Computed values

reactant complex of the oxidative addition Rh(Me-amd)(CO)2 + SiH2Cl2 → RhH(Me-amd)(SiHCl2)(CO)2 in the gas phase, singlet; Me-amd: N,N'-dimethylacetamidinate
functional: ωB97X-D3(BJ)
Si–H distance (bond broken in the reaction): 1.47 Å
Mayer bond order for the silicon–hydrogen bond that undergoes cleavage in the reaction: 0.93
r_Rh–Si (bond formed during the reaction): 3.56 Å
Rh-Si MBO (bond formed on reaction): 0.03
r_Rh–H (bond formed during the reaction): 2.93 Å
Rh-H MBO (bond formed on reaction): 0.00